Formula; Symmetry; System; Theory; Strain energy [meV per atom]; Mean biaxial stress (tension positive) [GPa]
trigonal Hf3ZrNb2N6; P3m1; under biaxial strain of +1.2% in the (0001) plane; PET-OMat-S (machine-learned potential); 3.654; 4.218
Ta2O5; Cmmm; +1.5% biaxial strain in the (001) plane; PET-MAD-S 1.6 (machine-learned potential); 10.01; 7.553
monoclinic ordered AlAs0.75Sb0.25; Cm; under biaxial strain of +4.5% in the (010) plane; GFN1-xTB (tight binding); 32.85; 5.029
hexagonal TiO2; P6_422; under biaxial strain of -1% in the (0001) plane; DFT-LDA; 0.798; -0.662